Simulation summary

crystal, space group, case, theory, mean atomic volume [A^3/atom]
Ag2SrGeS4, #31, (100) in-plane biaxial strain of +1.5%, r2SCAN, 24.4
NbRu5CoAl5, I-4m2, at 9 GPa, HSE12s, 12.7
palladium niobium telluride PdNb2Te6, #12, uniaxial strain ε = -3% along [010], rVV10, 27.8
yttrium cobalt platinum silicide Y2CoPt3Si4, #115, -, SevenNet-l3i5 (machine-learned potential), 16.8
iridium silicide Ir3Si, #140, -, PET-OMAD-S (machine-learned potential), 13.6
Hg3Cd2S2Se3, #8, -, PBEsol, 27.3
tantalum iridium ruthenium germanide Ta2Ir5RuGe4, #139, -, PBEsol, 14.5
Ru3Ir4Co, Amm2, +1.5% uniaxial strain along [100], MACE-MPA-0 (machine-learned potential), 14.0
Na2AgAuS2, P-6m2, -, PBEsol, 20.3
CdRbCl2Br, #123, uniaxial strain ε = +1% along [001], r2SCAN+D3(BJ), 29.5
AlZr4SiC2, #187, -, SevenNet-l3i5 (machine-learned potential), 17.0
thallium cobalt tin telluride Tl2CoSnTe4, #121, -, r2SCAN, 32.6